[HSE06 on r2SCAN geometries] reduced-density amorphous InGaZnO₄ (ρ = 5.53 g cm⁻³), H atom (of a hydroxyl; nearest O at 0.977 and 2.00 Å; its O has In at 2.18 Å (which has 5 O), In at 2.30 Å (5 O), In at 2.35 Å (6 O)) at interstitial H (charge +1; as a hydroxyl; nearest metals In at 2.6 Å, In at 2.6 Å, In at 2.7 Å, Ga at 2.8 Å and Ga at 2.8 Å) (remark: such values missed their lab check, which had only other elements; a learned potential made the glass; includes a lasting rearrangement of the glass): C_Q(²H) = 0.259 MHz, quadrupole asymmetry parameter η = 0.06